crystal & case & functional & remark & result \\
\hline
CO* → C* + O* on CO-precovered Mo(110) (7.1 CO/nm²) & supercell area of 1.12 nm² & rev-vdW-DF2 & this method missed its lab check on clean surfaces' barriers; the barrier may be too high, as the path starts above the reactants' lowest state & forward barrier E_a,fwd, referenced to the adsorbed reactant 1.14 eV; transition-state destabilisation relative to the clean surface, both energies referenced to the gas (positive = less stable) 0.66 eV \\
Cl atom transfer from adsorbed SiCl₂F to the Si-terminated NiSi₂(111) surface, leaving SiClF* & - & r²SCAN+rVV10//rev-vdW-DF2 & the same calculation in rev-vdW-DF2 missed its lab check & forward barrier E_a,fwd, referenced to the adsorbed reactant 0.93 eV \\
In-Ga-Zn oxide (amorphous, 5:1:3 metal atomic ratio) & In atom (bonded to 5 O; 3.95 Å from the defect) at interstitial H (charge -1; as a hydroxyl; nearest metals In at 2.5 Å, In at 2.6 Å, In at 2.6 Å, In at 2.7 Å and Zn at 3.4 Å) & r2SCAN & not checked against measurements; a learned potential made the glass; it may ionize in a larger cell; metals trap two of the electrons, and in HSE06 such forms are almost never as stable as charge +1; includes a lasting rearrangement of the glass; without the cell's charged background, about 0.2 eV higher per unit of positive charge; with the core hole its sign may differ & initial-state In 1s core-level binding energy shift relative to the In average in the defect-free film 0.12 eV; defect-induced initial-state shift in the In 1s binding energy of the same atom 0.36 eV \\
IrAl (CsCl prototype), Σ5 (310)[001] symmetric tilt GB, Ti on Ir site & one segregated atom for every 0.85 nm² of boundary & RPBE & not checked against measurements & change in Griffith work of interfacial separation per solute atom (Rice-Wang, negative if embrittling), solute at the energetically preferred site on either fracture surface -0.59 eV \\
H-covered diamond(111) & neutral Ge atom on C's site, 0.88 nm² cell & HSE06-D3(BJ)//r²SCAN+rVV10 & its k-points omit Γ, so the gap may be too wide & theoretical gap of the thin slab with its surface states (with Ge in the eighth atomic layer) 3.30 eV; highest occupied level of the slab (with Ge in the eighth atomic layer, relative to vacuum) -3.97 eV; lowest unoccupied level of the slab (with Ge in the eighth atomic layer, relative to vacuum) -0.67 eV \\
near-interface Si dangling bond with two C and one N back-bonds at nitrided SiO2 on 4H-SiC(11-20) & 0.6 Å into the 4H-SiC from interface 1, total charge 0, reaction: Si• + NH3 → Si-NH2 + H & RPBE + transition-state theory with a kT/h prefactor & one path at one site in one model; the bonds that change differ from those named; not checked against measurements & log10(k_f/s⁻¹) with zero-point energy correction at 125 °C -0.9; log10(k_f/s⁻¹) with zero-point energy correction at 400 °C 5.0 \\
Al(CH₂CHCH₂)I₂ adsorbate on the Al/Ni-terminated NiAl(110) facet & - & rev-vdW-DF2 & this method missed its lab check on binding energies; a bond is so stretched that an adsorbate may be little more than its pieces; some starts fell apart, so it may be short-lived & Gibbs adsorption energy within the harmonic approximation at 200 °C and 10 Pa -0.87 eV; Gibbs adsorption energy within the harmonic approximation at 300 °C and 10 Pa -0.59 eV; Gibbs adsorption energy within the harmonic approximation at 400 °C and 10 Pa -0.30 eV \\
reaction Ru(Me-amd)2* + O* → Ru(CH3NC(CH3)NCH2)(Me-amd)* + OH* on Ru(0001) & Me-amd: N,N'-dimethylacetamidinate & harmonic transition-state theory on r²SCAN+rVV10//rev-vdW-DF2 & the same calculation in rev-vdW-DF2 missed its lab check on barriers & common logarithm of the rate constant of the forward reaction in s⁻¹ per site, at 200 °C and unit coverages -2.3; common logarithm of the rate constant of the forward reaction in s⁻¹ per site, at 300 °C and unit coverages 0.4; common logarithm of the rate constant of the forward reaction in s⁻¹ per site, at 400 °C and unit coverages 2.2; base-10 logarithm of the per-site reverse rate constant in s⁻¹ at 300 °C and unit coverages 2.6 \\